Simulation summary

Within DFT (r2SCAN), monoclinic diindium tritelluride (In2Te3) in #11 is found to have a formation energy of -0.42 eV/atom. In experiments on In2Te3 (F-43m), the formation enthalpy is -47.4 kcal/mol (298 K, combustion calorimetry).
Within optB88-vdW, tetragonal NbNO in #109 is found to have a formation energy of -2.06 eV/atom.
trigonal InGa2Al3Sb6 in #156 was studied in DFT-PBEsol, where its formation energy equals -0.09 eV/atom.
TiTaMoIr in F-43m was studied in rMS-RPBEl, where its formation energy equals -0.61 eV/atom.
monoclinic Al2B4AsP5 in #8 was studied in hybrid DFT (HSE06), where its formation energy equals -0.26 eV/atom.
Within r2SCAN+D3(BJ)-ATM, orthorhombic ScInO3 in #31 (remark: doubtful: it includes the strain energy of another functional's geometry) is found to have a formation energy of -2.70 eV/atom.
Cs2MgH4 in I4/mmm was studied in PBEsol+SOC, where its formation energy equals -0.29 eV/atom.
cubic TaMnIrAl in #216 was studied in DFT (LDA), where its formation energy equals -0.60 eV/atom.